Simulation summary

Si (Fd-3m) doped with 1.56 at.% substitutional Zn (7.7×10²⁰ cm⁻³), periodic array of neutral dopants, at the undoped r2SCAN lattice, no spin-orbit coupling; TASK on r²SCAN geometries (remark: not checked against measurements; the band is ill-defined at some k-points; the Fermi level is uncertain); E_V − E_F: 0.366 eV; depth of the Fermi level below the CBM: 1.156 eV
F-43m GaP with [Ge_P] = 1.5×10²¹ cm⁻³ (6.25% of P sites), periodic array of neutral dopants, at the undoped r2SCAN lattice, no spin-orbit coupling; r2SCAN (remark: not checked against measurements); ε_v − ε_F for the undoped host with a jellium background at matched hole concentration: 0.333 eV
P-4m2 GaAlAs2 doped with 1.4×10²¹ cm⁻³ Mg (12.5% of the Ga sites), ordered alloy, periodic array of neutral dopants, at the undoped r2SCAN lattice, no spin-orbit coupling; HSE06 on r²SCAN geometries (remark: not checked against measurements); ε_v − ε_F for the undoped host with a jellium background at matched hole concentration: 0.297 eV
InAlP2 (P-4m2) with Be on 3.12% of the In sites (3.4×10²⁰ cm⁻³), ordered alloy, periodic array of neutral dopants, at the undoped r2SCAN lattice, no spin-orbit coupling; LAK on r²SCAN geometries (remark: not checked against measurements); ε_v − ε_F for the undoped host with a jellium background at matched hole concentration: 0.141 eV